DFT results

Compound; Case; Method; Remark; Charge state with minimum formation energy at the GaAs VBM [e]; Lowest-energy charge state with the Fermi level at the GaAs CBM [e]
V_As–O complex near the interface of Al2O3 with Ga-terminated GaAs(001); interface 1 (cation-terminated upper (001) face of GaAs under Al2O3), 1.7 Å into GaAs; TASK; "one site in one model; shallow levels aren't counted"; 1; -1